Formula  Symmetry  Case  Functional  Remark  Result
ZrO2:Sm (6.25 cat%) in the monoclinic P21/c phase with compensating V_O on 1.56% of sites  -  fully relaxed, single Zr30Sm2O63 SQS  r2SCAN+rVV10  -  mass density ρ 5.876 g/cm^3; effective polar phonon frequency 342 cm-1
tetragonal (P42/nmc) Hf0.5Zr0.5O2 doped with 6.25 at.% Ti (cation basis)  -  coherent with the (111) plane of the polar phase at -3% biaxial strain, in its own most stable orientation, one SQS supercell (Hf15Zr15Ti2O64)  r2SCAN+rVV10  the tetragonal cell is distorted, and is tetragonal only on average  mass density ρ 7.923 g/cm^3; effective polar phonon frequency 279 cm-1
baddeleyite-type (P21/c) Hf0.5Zr0.5O2 with 3.12% of O sites left empty and no charge compensation of the vacancies  -  coherent with the (001) plane of the polar phase at 0% biaxial strain, in its own most stable orientation, one SQS supercell (Hf16Zr16O62)  r2SCAN+rVV10  -  mass density ρ 8.037 g/cm^3; effective polar phonon frequency 352 cm-1
Hf0.5Zr0.5O2:Ca (3.12 cat%) in the monoclinic P21/c phase with compensating V_O on 1.56% of sites  -  coherent with the (111) plane of the polar phase at 0% biaxial strain, in its own most stable orientation, one SQS supercell (Zr16Hf15CaO63)  r2SCAN+rVV10  the monoclinic phase is strongly distorted  mass density ρ 7.625 g/cm^3; effective polar phonon frequency 260 cm-1
cubic rhodium aluminide  Pm-3m, no. 221  random distribution of Al on the Rh sublattice, 6% of Rh sites, equivalent to 2.8 per 100 total lattice sites  PBEsol  -  ρ_calc 7.86 g/cm^3; volumetric strain with respect to the ideal crystal with an equal number of sites (error bar of at least 0.5 percentage points) 1.2 %
tetragonal (P42/nmc) HfO2 with Sc on 12.5% of the cation sites and Ta on 12.5% of the cation sites  -  stress-free, one quasi-random Hf24Sc4Ta4O64 cell  r2SCAN+rVV10  the tetragonal cell is distorted, and is tetragonal only on average  mass density ρ 9.772 g/cm^3; effective polar phonon frequency 226 cm-1
tetragonal P42/nmc ZrO2 with Y and Nb substituting 6.25% and 6.25% of the cations, respectively  -  coherent with the (001) plane of the polar phase at -2% biaxial strain, in its own most stable orientation, one SQS supercell (Zr28Y2Nb2O64)  r2SCAN+rVV10  -  mass density ρ 6.109 g/cm^3; effective polar phonon frequency 235 cm-1
vacancy-compensated Mg-doped wurtzite Al0.67Sc0.33N (Mg on 6.25% of cation sites, vacancies on 2.08% of N sites)  -  fully relaxed, single Al29Sc16Mg3N47 SQS  r2SCAN+rVV10  -  mass density ρ 3.310 g/cm^3; ω_eff,⊥ of the polar phonons (⊥ c) 597 cm-1; c-axis effective polar phonon wavenumber 476 cm-1
wurtzite Al0.75Sc0.25N in which Zn replaces 8.33% of the cations and O replaces 8.33% of the anions  -  fully relaxed, single Al32Sc12Zn4N44O4 SQS  r2SCAN+rVV10  -  mass density ρ 3.586 g/cm^3; ω_eff,⊥ of the polar phonons (⊥ c) 599 cm-1; c-axis effective polar phonon wavenumber 480 cm-1
wurtzite ZnO with Li on 25% of the cation sites and Ga on 25% of the cation sites  -  stress-free, one quasi-random Zn24Li12Ga12O48 cell  r2SCAN+rVV10  -  mass density ρ 5.028 g/cm^3; ω_eff,⊥ of the polar phonons (⊥ c) 388 cm-1; c-axis effective polar phonon wavenumber 382 cm-1
Pca2_1 HfO2:Ce (12.5% of cation sites) with the dopants placed in successive adjacent cation planes perpendicular to the polar phase's c axis  -  Hf28Ce4O64 cell at its equilibrium lattice parameters  r2SCAN+rVV10  -  mass density ρ 10.008 g/cm^3; effective polar phonon frequency 292 cm-1
Al3Ti  I4/mmm  randomly placed Al atoms on Ti sites, D022 structure, 3.1 per 100 lattice sites, or 12% of the Ti sites  PBEsol  -  ρ_calc 3.34 g/cm^3; volumetric strain with respect to the ideal crystal with an equal number of sites (error bar of at least 0.5 percentage points) 0.6 %